Task: estimate the DFT-PBEsol result for the (010) facet of Ta3W2Mo2 (P-1, no. 2) (6.0 Å thick film).
Answer: D(E) averaged from about 0.2 eV below to about 0.2 eV above EF 1.321 states/eV per atom

Task: estimate the DFT-r2SCAN result for the (010) facet of CrNiP (Pnma, no. 62) (7.0 Å thick film) (remark: not the ground state).
Answer: D(E) averaged from about 0.2 eV below to about 0.2 eV above EF 0.410 states/eV per atom, near-EF spin polarization 42.23 % and largest on-site spin moment 3.392 μB

Q: What does WC give for a film with its surfaces parallel to the (11-20) planes of Rh2CoAl (thickness ≈ 8 Å, Pt substituted for the outermost Al)?
A: The D(E) averaged from about 0.2 eV below to about 0.2 eV above EF is 1.326 states/eV per atom, the near-EF spin polarization is -17.88 % and the largest on-site spin moment is 1.743 μB.

Task: estimate the WC result for the (11-20) surface of Ti4BiN2S (P-6m2) (6.4 Å film).
Answer: D(E) averaged from about 0.2 eV below to about 0.2 eV above EF 0.679 states/eV per atom

Q: What does DFT-PBEsol give for Mg5Zn (P4/mmm, no. 123)?
A: The D(E) averaged from about 0.2 eV below to about 0.2 eV above EF is 0.420 states/eV per atom.

Task: estimate the DFT (LDA) result for the (10-10) facet of La2Cu6P3 (P-62m, no. 189) (6.2 Å thick film).
Answer: D(E) averaged from about 0.2 eV below to about 0.2 eV above EF 0.342 states/eV per atom

Q: What does r2SCAN+D3(BJ) give for the (110) surface of Ag7Al3 (Pmm2) (9.4 Å film)?
A: The D(E) averaged from about 0.2 eV below to about 0.2 eV above EF is 0.297 states/eV per atom.

Q: What does AM05 give for the (110) surface of MnCu2In (Fm-3m) (6.5 Å film) (remark: doubtful)?
A: The D(E) averaged from about 0.2 eV below to about 0.2 eV above EF is 0.500 states/eV per atom.